DFT results

At the HISS level, rhombohedral Hf3 P4 in No. 166 shows a theoretical band gap of 0.00 eV. According to LDA+U, PbTiO3 in Imma has a theoretical band gap of 1.43 eV.